Simulation summary

| crystal | space group | system | functional | remark | result |
|---|---|---|---|---|---|
| HfRaO3 | Pm-3m | neutral v_{Ra} center, calculated in a cell of 35 atoms | rMS-RPBEl | - | calculated largest spacing between adjacent energy levels near the Fermi level 3.941 eV; calculated gap between the highest occupied and lowest unoccupied levels 0.000 eV |
| Ga4ZrSc | F-43m | Ti_{Zr} center, sublattice concentration 1/4 | r²SCAN | - | density of states within about 0.4 eV of the Fermi energy 0.398 states/eV per atom |
| In2Se5 | P1 | Bi_{Se} center (site 4 of 5), sublattice concentration 1/20 | HSE06+D3(BJ) | doubtful: it includes the strain energy of another functional's geometry | substitutional energy 1.0 eV |
| YBaNO(100) surface | Pca21 | 7.1 Å thick | HSE | - | calculated Eg 1.8 eV |
| Pt2Te3 | C2/m | Ge_{Pt} center (next to 3 Pt and 3 Te), sublattice concentration 1/12 | GGA-PBEsol | - | density of states within about 0.4 eV of the Fermi energy 0.397 states/eV per atom |
| La2Si2O7 | C2/m | - | MACE-MPA-0 (machine-learned potential) | - | ω_max(Γ) of the simulation cell 991.0 cm^-1 |
| Pd2HfSi2(100) surface | I4/mmm | 5.8 Å thick | WC | - | density of states within about 0.2 eV of the Fermi energy 0.633 states/eV per atom |
| Ni2Co | I41/amd | - | MEAM (force field) | - | elastic tensor component C44 121.0 GPa; isotropic Poisson ratio (VRH) 0.298; vL (polycrystal) 6.011 km s⁻¹; vt (polycrystal) 3.227 km s⁻¹; Debye characteristic temperature from elastic data 482.3 K |
| Ni5Pd4 | I4/mmm | - | SOGGA | - | density of states within about 0.2 eV of the Fermi energy 1.606 states/eV per atom; near-EF spin polarization -76.87 %; maximum site-projected spin moment 0.771 μ_B |
| CuZr4As | P4/mcc | - | MACE-MPA-0 (machine-learned potential) | - | elastic tensor component C44 53.35 GPa; isotropic Poisson ratio (VRH) 0.325; vL (polycrystal) 5.014 km s⁻¹; vt (polycrystal) 2.556 km s⁻¹; Debye characteristic temperature from elastic data 316.0 K |
| ordered In0.6Al0.4As0.2Sb0.8 | Imm2 | neutral v_{Al} center (next to 2 As and 2 Sb), 30-site supercell, all Δμ = 0 relative to the elemental phases | DFT-LDA | doubtful: it includes the strain energy of another functional's geometry | defect formation enthalpy ΔHf 3.1 eV |
| Ni5Rh4 | - | (100)-cut slab, film thickness ~8 Å, {110}-oriented with respect to the parent cubic axes, Fe in place of the outermost Ni | r²SCAN | - | total magnetic moment per atom 1.3 μB per atom |